Calculated properties

According to GGA-PBEsol, an atomically thin sheet of InS has an ionisation energy of 6.42 eV.
According to GGA-PBE, CuPt-ordered InGaAs2 in R3m has a lattice parameter a of 4.222 Å and a cell length c of 20.76 Å.
According to GGA-PBE, PdCoO₂ delafossite (remark: doubtful) has a N(E) within ~0.2 eV of EF of 0.155 states/eV per atom.
At the PBE+D3(BJ) level, rhombohedral ordered AlP₀.₅As₀.₅ (112̄0) in R3m, No. 160 (3.9-Å-thick slab) (remark: doubtful: it includes the strain energy of another functional's geometry) shows a surface energy per unit area of 0.92 J/m².
According to GGA-PBEsol, rhombohedral CdMnSeTe in R3m, No. 160 (remark: not the ground state) has a min. optical phonon freq. at Γ (imag. as negative) of 35.01 cm⁻¹.
According to EAM (force field), cubic W₃Au in Fm3̄m, No. 225 (remark: doubtful: the cell and its end members may not have kept one structure) has a mixing energy relative to Au and W in the Im3̄m structure of 472.2 meV per atom.
At the RPBE level, orthorhombic WRuO₄ (100) in Cmmm, No. 65 (13.5-Å-thick slab) shows a work function Φ of 5.46 eV.
According to HSE, monoclinic ordered Mg₀.₅Zn₀.₅O in Cm, No. 8 has a calculated largest spacing between adjacent energy levels near the Fermi level of 3.775 eV and a calculated E_LUMO − E_HOMO of 3.775 eV. Experimentally, Mg0.5Zn0.5O (alloy) has a band gap of 4.5 eV (film).